Simulation summary

r2SCAN+U+rVV10 run on triclinic V6Cu11O26 (space group P-1) finished: ΔH_f = -1.5 eV/atom
r2SCAN+rVV10 run on Sb2TeI (space group R-3m) finished: ΔH_f = -0.2 eV/atom
DFT-r2SCAN run on orthorhombic Au3RbGe2 (space group Pmmn) finished: ΔH_f = -0.2 eV/atom
vdW-DF-cx run on tetragonal Hf3Se2 (space group I4/mmm) finished: ΔH_f = -1.0 eV/atom
DFT-r2SCAN run on orthorhombic Rh2NiLa2 (space group Cmce) finished: ΔH_f = -0.6 eV/atom
r2SCAN+rVV10 run on rhombohedral Pb4Sb2Te7 (space group R-3m) finished: ΔH_f = -0.3 eV/atom
r2SCANh run on rhombohedral In16Sc15SbO48 (space group R3), spin polarization neglected finished: ΔH_f = -2.7 eV/atom
optB86b-vdW run on ilmenite-type zinc metatitanate finished: ΔH_f = -2.6 eV/atom; vs measured: formation enthalpy = -309.1 kcal/mol (298 K)
r2SCAN+rVV10 run on monoclinic CdAg2SiSe2S2 (space group C2) finished: ΔH_f = -0.5 eV/atom
revTPSS run on LaPd2Pt3 (space group P6/mmm) finished: ΔH_f = -0.7 eV/atom
DFT-r2SCAN run on monoclinic BiBa3O6 (space group P2_1/c) finished: ΔH_f = -2.1 eV/atom
DFT-r2SCAN run on hexagonal PtBaSb (space group P-6m2) finished: ΔH_f = -1.1 eV/atom
DFT-r2SCAN run on spinel cadmium thioindate finished: ΔH_f = -0.8 eV/atom
DFT-PBEsol run on hexagonal Al72PtLa23 (space group P-6m2) finished: ΔH_f = -0.4 eV/atom
DFT-r2SCAN run on triclinic NiBi16Y15O48 (space group P1) finished: ΔH_f = -2.4 eV/atom
HSEsol run on SrMg15Te8S8 (space group C2) finished: ΔH_f = -1.3 eV/atom